| compound | space group | case | theory | result | measured |
|---|---|---|---|---|---|
| Co7Pt6 | R-3m | - | r2SCAN | crystal density 15.48 g/cc; E_hull (compound itself excluded from the hull) 39 meV per atom; cohesive energy 5.26 eV/atom; electronic DOS g(E_F) 0.74 per eV per atom | - |
| CuBiSb2 | P-3 | - | r2SCAN+rVV10 | crystal density 7.89 g/cc; E_hull (compound itself excluded from the hull) 49 meV per atom; cohesive energy 3.03 eV/atom; electronic DOS g(E_F) 0.22 per eV per atom | - |
| Cs2TiS3 | Cmcm | - | rev-vdW-DF2 | crystal density 3.71 g/cc; E_hull (compound itself excluded from the hull) -66 meV per atom | - |
| CuMgOF2 | P2/m | - | r2SCAN | crystal density 4.42 g/cc; E_hull (compound itself excluded from the hull) 59 meV per atom; cohesive energy 4.59 eV/atom | - |
| ScGeO2(BO3) | Cc | - | r2SCAN | crystal density 4.32 g/cc; E_hull (compound itself excluded from the hull) 126 meV per atom; cohesive energy 6.14 eV/atom | - |
| NbPTe3Se | P1 | - | r2SCAN+rVV10 | crystal density 5.67 g/cc; E_hull (compound itself excluded from the hull) 82 meV per atom; cohesive energy 3.79 eV/atom; electronic DOS g(E_F) 0.29 per eV per atom | - |
| BaCoPtO4 | P21/m | - | r2SCAN+U | crystal density 7.43 g/cc; E_hull (compound itself excluded from the hull) 66 meV per atom | - |
| 1T-MnTe2 | P-3m1 | - | HSE06+D3 | crystal density 6.99 g/cc; E_hull (compound itself excluded from the hull) 135 meV per atom | MnTe2 (Pa-3): density 6.15 g/cm³ (from lattice constant) |
| TaRh2 | Pnma | - | r2SCAN | crystal density 14.17 g/cc; cohesive energy 6.90 eV/atom; electronic DOS g(E_F) 0.424 per eV per atom | - |
| MgPdSb2 | P63mc | nonmagnetic calculation | r2SCAN+rVV10 | crystal density 6.79 g/cc; cohesive energy 3.27 eV/atom; electronic DOS g(E_F) 0.492 per eV per atom | - |
| Tb2FeCoSi2 | Pmn21 | - | r2SCAN | crystal density 7.79 g/cc; E_hull (compound itself excluded from the hull) 90 meV per atom; electronic DOS g(E_F) 0.57 per eV per atom | - |
| Fe4In2O9 | R-3c | - | r2SCAN+U | crystal density 5.79 g/cc; E_hull (compound itself excluded from the hull) 39 meV per atom | - |
| Nb2InSn | P2/m | - | r2SCAN | crystal density 8.08 g/cc; E_hull (compound itself excluded from the hull) 58 meV per atom; cohesive energy 4.75 eV/atom; electronic DOS g(E_F) 0.90 per eV per atom | - |
| Fe12V5O26(PO4) | C2 | - | r2SCAN+U | crystal density 4.11 g/cc | - |
| NbRuWTe6 | P21 | - | r2SCAN+rVV10 | crystal density 7.82 g/cc; E_hull (compound itself excluded from the hull) 56 meV per atom; cohesive energy 4.40 eV/atom; electronic DOS g(E_F) 0.14 per eV per atom | - |
| Mn4Rh2Cu2N | I4/mmm | - | r2SCAN | crystal density 8.40 g/cc; E_hull (compound itself excluded from the hull) 46 meV per atom; cohesive energy 4.37 eV/atom; electronic DOS g(E_F) 0.42 per eV per atom | - |
| perovskite ScVO3 | - | - | r2SCAN+U | crystal density 4.62 g/cc | - |
| MgTi5O10 | P21 | - | r2SCAN+U | crystal density 3.79 g/cc; E_hull (compound itself excluded from the hull) -3 meV per atom | - |
| InGeSi | Cmcm | - | r2SCAN | crystal density 5.16 g/cc; cohesive energy 3.62 eV/atom; electronic DOS g(E_F) 0.17 per eV per atom | - |
| BiPt2O4 | I41/a | - | r2SCAN | crystal density 12.34 g/cc; E_hull (compound itself excluded from the hull) -13 meV per atom; cohesive energy 4.44 eV/atom; electronic DOS g(E_F) 0.31 per eV per atom | - |
| Y2TiN2 | C2 | - | r2SCAN | crystal density 5.42 g/cc; E_hull (compound itself excluded from the hull) 50 meV per atom; cohesive energy 6.06 eV/atom; electronic DOS g(E_F) 0.34 per eV per atom | - |
| As2O5 | C2/c | - | r2SCAN+rVV10 | crystal density 5.06 g/cc; E_hull (compound itself excluded from the hull) 68 meV per atom; cohesive energy 4.10 eV/atom | As2O5 (P212121): cohesive energy 4.0329 eV per atom (0 K); As2O5 (phase not stated): density 4.32 g/cm³ (amorphous powder) |
| TaVWCrAgAl | P4mm | - | r2SCAN | crystal density 10.61 g/cc; E_hull (compound itself excluded from the hull) 51 meV per atom; cohesive energy 5.20 eV/atom; electronic DOS g(E_F) 0.30 per eV per atom | - |
| CuGaO | C2/m | - | r2SCAN | crystal density 7.24 g/cc; E_hull (compound itself excluded from the hull) 64 meV per atom; cohesive energy 4.33 eV/atom; electronic DOS g(E_F) 0.12 per eV per atom | - |
| Ba3Ni3As4 | C2 | - | r2SCAN | crystal density 5.76 g/cc; E_hull (compound itself excluded from the hull) 59 meV per atom; cohesive energy 4.01 eV/atom; electronic DOS g(E_F) 0.43 per eV per atom | - |
| C | Fd-3m | nonmagnetic calculation | r2SCAN | crystal density 3.54 g/cc; cohesive energy 7.50 eV/atom | C (cubic, Fd-3m): density 3.51 g/cm³; C (diamond, Fd-3m): cohesive energy 713 kJ/mol, or 7.39 eV per atom (heat of sublimation) |
| Cu2CoSbO5 | Cmmm | - | r2SCAN+U+rVV10 | crystal density 5.28 g/cc; E_hull (compound itself excluded from the hull) 363 meV per atom; electronic DOS g(E_F) 0.19 per eV per atom | - |
| alpha-Ag3VO4 | - | - | r2SCAN | crystal density 6.30 g/cc; E_hull (compound itself excluded from the hull) -49 meV per atom; cohesive energy 4.34 eV/atom | - |
| YCr2Si2 | I4/mmm | - | r2SCAN | crystal density 4.88 g/cc; E_hull (compound itself excluded from the hull) -89 meV per atom; cohesive energy 4.65 eV/atom; electronic DOS g(E_F) 0.43 per eV per atom | - |
| Bi2O3 | Pnnm | no spin | r2SCAN | crystal density 8.07 g/cc; cohesive energy 3.82 eV/atom | Bi2O3 (bismite, P21/c): density 9.37 g/cm³; Bi2O3 (monoclinic, P21/c): cohesive energy 3.573 eV per atom (0 K) |
| Co4GeSi | Pna21 | - | PBEsol | crystal density 8.64 g/cc; E_hull (compound itself excluded from the hull) 47 meV per atom; electronic DOS g(E_F) 0.82 per eV per atom | - |
| FeTaO4 | Pca21 | - | r2SCAN | crystal density 7.55 g/cc; cohesive energy 6.49 eV/atom | - |